Computed values

We ran r2SCAN on a random zinc-blende Cd0.75Hg0.25Te alloy and found that its average Bader charge on Cd is 0.61 e, its average Bader charge on Hg is 0.20 e and its average Bader charge on Te is -0.51 e.